First-principles data

c-In2O3, S atom occupying an O lattice site, N↑ − N↓ equivalent to 0 μB at q = +4 and 1 μB at q = +3, higher-lying local minimum at q = +4 | HSE06 (remark: the same atoms are lower as another defect; one charge is never the lowest (negative U); one vibration describes it poorly; such values missed their lab check) | 1D effective phonon energy ħΩ, charge +4, +4/+3 CCD 44 meV | 1D effective phonon energy ħΩ, charge +3, +4/+3 CCD 25 meV
InGaZnO4 (P2/m), Zn on Ga's site next to interstitial H, with its cations ordered, net spin 1 μB at charge +1 and 0 μB at charge 0 | HISS (remark: such values missed their lab check) | 1D effective phonon energy ħΩ, charge +1, +1/0 CCD 26 meV | lattice relaxation energy in charge state 0, starting from the relaxed structure of charge state +1 1.37 eV | Huang-Rhys parameter for charge state 0, from the relaxed geometry of charge state +1 41 | 1D effective phonon energy ħΩ, charge 0, +1/0 CCD 30 meV | emission bandwidth at 0 K for electron capture by a center of charge +1 0.52 eV
low quartz (SiO2), Mg-H pair (Mg_Si–H_i), N↑ − N↓ equivalent to 0 μB at q = +1 and 1 μB at q = 0, higher-lying local minimum at q = +1 | r2SCAN (remark: it has rearranged away from the named sites; one vibration describes it poorly; such values missed their lab check) | 1D effective phonon energy ħΩ, charge +1, +1/0 CCD 43 meV | Huang-Rhys parameter for charge state 0, from the relaxed geometry of charge state +1 170 | 1D effective phonon energy ħΩ, charge 0, +1/0 CCD 28 meV | emission bandwidth at 0 K for electron capture by a center of charge +1 0.90 eV
hexagonal La2O3, Mn atom occupying a La lattice site, spin magnetic moments of 1 and 2 μB in charge states +3 and +2, respectively | r2SCAN (remark: the spin is unsure; may be a broken-symmetry spin state; one charge would lose its carrier to a band; such values missed their lab check) | 1D effective phonon energy ħΩ, charge +3, +3/+2 CCD 16 meV | lattice relaxation energy in charge state +2, starting from the relaxed structure of charge state +3 0.65 eV | Huang-Rhys parameter for charge state +2, from the relaxed geometry of charge state +3 19 | 1D effective phonon energy ħΩ, charge +2, +3/+2 CCD 23 meV | emission bandwidth at 0 K for electron capture by a center of charge +3 0.41 eV
baddeleyite-type HfO2, O interstitial, spin magnetic moments of 1 and 0 μB in charge states +1 and 0, respectively | r2SCAN (remark: one vibration describes it poorly; such values missed their lab check) | 1D effective phonon energy ħΩ, charge +1, +1/0 CCD 22 meV | Huang-Rhys parameter for charge state 0, from the relaxed geometry of charge state +1 49 | 1D effective phonon energy ħΩ, charge 0, +1/0 CCD 29 meV | emission bandwidth at 0 K for electron capture by a center of charge +1 0.40 eV
ZrHfO4 (No. 7), Y atom occupying a Hf lattice site, spin magnetic moments of 1 and 0 μB in charge states 0 and -1, respectively | HSE06 (remark: the same atoms are lower as another defect; such values missed their lab check) | 1D effective phonon energy ħΩ, charge 0, 0/-1 CCD 27 meV | lattice relaxation energy in charge state -1, starting from the relaxed structure of charge state 0 1.36 eV | Huang-Rhys parameter for charge state -1, from the relaxed geometry of charge state 0 39 | 1D effective phonon energy ħΩ, charge -1, 0/-1 CCD 31 meV | emission bandwidth at 0 K for electron capture by a center of charge 0 0.58 eV
monoclinic ZrO2, Ru atom occupying a Zr lattice site, spin magnetic moments of 2 and 3 μB in charge states +2 and +1, respectively | DD-r2SCAN (remark: the spin is unsure; a lower electronic state was found; such values missed their lab check) | 1D effective phonon energy ħΩ, charge +2, +2/+1 CCD 34 meV | lattice relaxation energy in charge state +1, starting from the relaxed structure of charge state +2 1.57 eV | Huang-Rhys parameter for charge state +1, from the relaxed geometry of charge state +2 53 | 1D effective phonon energy ħΩ, charge +1, +2/+1 CCD 26 meV | emission bandwidth at 0 K for electron capture by a center of charge +2 0.57 eV
beta-Si3N4 (P63/m), interstitial Rh, net spin 1 μB at charge +2 and 2 μB at charge +1 | r2SCAN (remark: such values missed their lab check) | 1D effective phonon energy ħΩ, charge +2, +2/+1 CCD 50 meV | lattice relaxation energy in charge state +1, starting from the relaxed structure of charge state +2 0.87 eV | Huang-Rhys parameter for charge state +1, from the relaxed geometry of charge state +2 15 | 1D effective phonon energy ħΩ, charge +1, +2/+1 CCD 49 meV | emission bandwidth at 0 K for electron capture by a center of charge +2 0.59 eV
hafnon (HfSiO4), missing Si atom, spin magnetic moments of 3 and 2 μB in charge states +1 and 0, respectively | r2SCAN (remark: the same atoms are lower as another defect; the spin is unsure; such values missed their lab check) | 1D effective phonon energy ħΩ, charge +1, +1/0 CCD 27 meV | lattice relaxation energy in charge state 0, starting from the relaxed structure of charge state +1 1.12 eV | Huang-Rhys parameter for charge state 0, from the relaxed geometry of charge state +1 28 | 1D effective phonon energy ħΩ, charge 0, +1/0 CCD 32 meV | emission bandwidth at 0 K for electron capture by a center of charge +1 0.54 eV
Ge, N-Si pair (N_Ge–Si_Ge), spin magnetic moments of 1 and 0 μB in charge states 0 and -1, respectively | r2SCAN (remark: such values missed their lab check) | 1D effective phonon energy ħΩ, charge 0, 0/-1 CCD 14 meV | lattice relaxation energy in charge state -1, starting from the relaxed structure of charge state 0 0.22 eV | Huang-Rhys parameter for charge state -1, from the relaxed geometry of charge state 0 16 | 1D effective phonon energy ħΩ, charge -1, 0/-1 CCD 14 meV